DFT (r2SCAN) run on hafnium magnesium boride HfMg₂B₆ [R3̄m] (remark: doubtful: it includes the strain energy of another functional's geometry) finished: formation energy = -0.42 eV per atom
DFT (PBE) run on cubic Laves phase Ni₂Ca finished: formation energy = -0.17 eV per atom
DFT (r2SCAN) run on half-Heusler magnesium silver antimonide finished: formation energy = -0.27 eV per atom
vdW-DF run on TaN [P63/mmc] finished: formation energy = -1.23 eV per atom [measured: TaN (hexagonal): formation enthalpy = -251 kJ/mol (298 K)]
DFT (PBEsol) run on calcium thioaluminate (CaAl₂S₄) [I4̄] finished: formation energy = -1.39 eV per atom
DFT (PBEsol) run on zirconium vanadium carbide ZrVC₂ [P4/mmm] finished: formation energy = -0.51 eV per atom
DFT (PBEsol) run on scandium gallium aluminum nitride ScGaAl₂N₄ [I4̄] finished: formation energy = -1.28 eV per atom
DFT (PBEsol) run on Al₂InN₂As [I4̄m2] finished: formation energy = -0.42 eV per atom
DFT (PBE) run on vanadium cadmium nitride V₃CdN [Pm3̄m] (remark: doubtful: it includes the strain energy of another functional's geometry) finished: formation energy = -0.35 eV per atom
PET-OMAD-S (machine-learned potential) run on aluminum indium antimonide AlIn₃Sb₄ [P4̄3m] finished: formation energy = -0.08 eV per atom
WC run on AuPdSiSb [P3m1] finished: formation energy = -0.09 eV per atom
DFT-LDA run on B2NP [P-4m2] finished: formation energy = -0.49 eV per atom
DFT-LDA run on La-Pt compound LaPt₅ [P6/mmm] finished: formation energy = -0.74 eV per atom
DFT (PBEsol) run on Ru2Ge3 [I4/mmm] finished: formation energy = -0.10 eV per atom
PET-MAD-S 1.6 (machine-learned potential) run on titanium niobium carbide TiNb₂C₃ [P3̄m1] finished: formation energy = -0.83 eV per atom
r2SCAN+rVV10 run on zirconium tungsten silicide ZrWSi₂ [P6̄m2] finished: formation energy = -0.21 eV per atom